Calculated properties

1. MoOBr$_{3}$ adsorbate on the silicon-terminated (112) face of tetragonal-phase MoSi$_{2}$: detailed balance with unit sticking on RPBE//rev-vdW-DF2 (remark: the same calculation in rev-vdW-DF2 missed its lab check on binding energies; some starts fell apart, so it may be short-lived) log₁₀ of the desorption rate coefficient in s⁻¹ at 200 °C -0.9, log₁₀ of the desorption rate coefficient in s⁻¹ at 300 °C 2.6, log₁₀ of the desorption rate coefficient in s⁻¹ at 400 °C 5.0
2. N$_{2}$H$_{4}$ on Mo(111): detailed balance with unit sticking on r2SCAN+rVV10//rev-vdW-DF2 (remark: the same calculation in rev-vdW-DF2 missed its lab check on binding energies) log₁₀ of the desorption rate coefficient in s⁻¹ at 200 °C 0.4, log₁₀ of the desorption rate coefficient in s⁻¹ at 300 °C 3.2, log₁₀ of the desorption rate coefficient in s⁻¹ at 400 °C 5.2
3. cyclo[C(CH(CH3)2)CH2CH2C(CH3)CHCH] adsorbed on Ru(10-15): detailed balance with unit sticking on RPBE//rev-vdW-DF2 (remark: the same calculation in rev-vdW-DF2 missed its lab check on binding energies) log₁₀ of the desorption rate coefficient in s⁻¹ at 200 °C 7.4, log₁₀ of the desorption rate coefficient in s⁻¹ at 300 °C 9.5, log₁₀ of the desorption rate coefficient in s⁻¹ at 400 °C 10.9